First-principles data

rev-vdW-DF2 run on surface-bound AlHF on aluminum-terminated RuAl(100) (remark: this method missed its lab check) finished: formation energy from bulk Al and gaseous HF = -2.10 eV
r2SCAN ΔSCF run on low-density a-InGaZnO₄ model with ρ = 4.75 g·cm⁻³, O atom (neighbours Ga at 1.81 Å (which has 4 O), Zn at 1.90 Å (4 O), Zn at 1.92 Å (4 O)), defect-free, quenched sample 5 (remark: not checked against measurements; a learned potential made the glass) finished: E_B(O 1s) − ⟨E_B(O 1s, defect-free film)⟩ = 0.25 eV
HSE06 run on an O vacancy with added 2 F near the interface of amorphous SiO2 on amorphous InGaZnO4 (model 2), 1.3 Å into the amorphous InGaZnO4 from interface 2 (remark: one site in one model; a lower structure may be missing; not checked against measurements) finished: E_bind(2 F) referenced to free atoms, positive for binding, at E_F = E_V of a-InGaZnO₄ = 4.01 eV, −ΔE for the capture of 2 free F atoms, E_F at midgap of a-InGaZnO₄ = 6.64 eV, total energy gain from adding 2 free F atoms, with the Fermi level at the bottom of the conduction band of amorphous InGaZnO₄ = 9.26 eV
r2SCAN+rVV10 run on Bi adatom on a free-standing InSe monolayer containing a single top-layer Se vacancy, at the transition state for passing through (remark: the path crosses beside the opening) finished: total magnetic moment = 1 μB, minimum Bi–In separation = 2.86 Å
PBEsol ΔSCF on r2SCAN+rVV10 geometries run on hydroxylated m-ZrO₂(-111) at a bridging OH coverage of 4.5 nm⁻², F atom (bonded to Zr of the surface; F-surface Zr 1.99 Å; one of 2 alike) of reacted NF3 (split into NO (with O from the slab, with no bond to the surface) and 3 × F (on Zr)), coverage 0.75 per nm² (remark: its lab check passed, but had no case like this; other products may be lower) finished: F 1s XPS binding energy referred to the vacuum level of the surface before adsorption and calibrated to a single measured peak = 688.57 eV
r2SCAN on r2SCAN+rVV10 geometries run on Ru(0001), with a full layer of H in fcc hollows, intact adsorbed N2H4, coverage 0.99 per nm² finished: Φ (with adsorbate) = 4.44 eV
ωB97M-V/SMD//B3LYP-D4 run on intermediate in the aqueous cleavage of the Si-F bond of Si(SiH3)3-F (a cluster model of silicon after a halogen's etch) by water (helped by NH3), 3 further explicit waters, etchant at 1 mol/L, associative path; at this point: adduct finished: Wiberg bond order between the central Si and the leaving F = 0.23, central Si atomic charge (IAO) = 0.55 e, IAO-derived partial atomic charge on the F being displaced = -0.69 e, Wiberg bond order of the new Si–O bond = 0.56
LDA on r2SCAN+rVV10 geometries run on free-standing Hf₀.₅Zr₀.₅O₂ slab (parent phase: polar orthorhombic Pca21, orientation: (111), cation layers: 3), polar axis c, Hf and Zr in alternate planes, with 1 × (OH⁻ added on the positive face and H⁺ added on the negative face) per 45 Å² cell (remark: not checked against measurements; sensitive to the arrangement of H) finished: vacuum level step across the film (positive-polarization side minus negative-polarization side) = 0.40 eV
HSE06 run on monoclinic HfO₂ (P2₁/c, no. 14), point defect Pd_Hf, net spin 2 μB at charge +2 and 1 μB at charge +1 (remark: such values missed their lab check) finished: effective phonon frequency ħΩ for charge state +2 in the +2/+1 configuration coordinate diagram = 23 meV, E_rel (q = +1, from the q = +2 geometry) = 0.93 eV, S_HR in charge state +1, from the geometry of charge state +2 = 29, effective phonon frequency ħΩ for charge state +1 in the +2/+1 configuration coordinate diagram = 25 meV, photoluminescence linewidth at 0 K for recombination of a conduction-band electron with the defect in charge state +2 = 0.44 eV
PBEsol run on rutile TiO₂ with 1 Ti replaced by Al and 1 interstitial hydrogen in a supercell of 8 formula units, lowest arrangement found, (101) film clamped to the lattice of RuO2, space group P1 (remark: not checked against measurements; for one orientation of the dopants) finished: lowest zone-center optical phonon frequency of the 25-atom cell without LO-TO splitting = 48 cm^-1, Gamma-point frequency of the top optical branch (25-atom cell, nonanalytic term omitted) = 3062 cm^-1
HSE06 run on alpha-Al₂O₃ (R-3c, no. 167), F_O-Vac_O, charge 0, spin 1/2, about C1 symmetry, nucleus: O with 4 Al at 1.85 to 1.97 Å, 3.37 Å from the atom with the most spin finished: ¹⁷O HFC principal value A_ii (lowest in magnitude) = -25.6 MHz, intermediate-magnitude principal value of the ¹⁷O hyperfine tensor = -25.7 MHz, principal component of A(¹⁷O) with the largest absolute value = -34.3 MHz, core contribution to the ¹⁷O Fermi contact term = 1.68 MHz
rev-vdW-DF2 run on C₆H₆ adlayer on the Mo(110) surface, 1.12 nm² cell finished: φ (coverage 0.9 nm⁻²) = 4.17 eV, average Bader charge per adsorbate at a coverage of 0.9 nm⁻² = -0.90 e, φ (coverage 1.8 nm⁻²) = 3.76 eV, average Bader charge per adsorbate at a coverage of 1.8 nm⁻² = -1.00 e, φ (coverage 2.7 nm⁻²) = 3.42 eV, average Bader charge per adsorbate at a coverage of 2.7 nm⁻² = -1.18 e
r2SCAN-D4//ωB97X-D3(BJ) run on gas-phase dissociative electron attachment e⁻ + AsH(vinyl) → As(vinyl)⁻ + H (remark: not checked against measurements) finished: reaction threshold energy from thermochemistry at 0 K = 1.83 eV
r2SCAN+rVV10//PBE0-D3(BJ) run on gas-phase reaction cyclo[C(CH2CH3)CH2CH2CH2CH2CH] → cyclo[C(CH2CH3)CHCH2CH2CHCH] + H2 (remark: not checked against measurements) finished: heat of reaction, ΔH, at 298 K = 115.6 kJ/mol
HSE06 run on zinc blende InP (F-43m, no. 216), point defect Ge_P, charge -1 finished: interatomic separation r(Ge-In) for the 4 In atoms closest to Ge = 2.56 Å, stretching force constant between germanium and each of its 4 nearest indium atoms = 7.5 eV/Å²
HSE06 run on diamond-cubic Ge (Fd-3m, no. 227), point defect O_Ge (remark: a charge may not be stable; a further charge may be stable; this method missed its lab check) finished: lower limit of the stable charge states = -2 e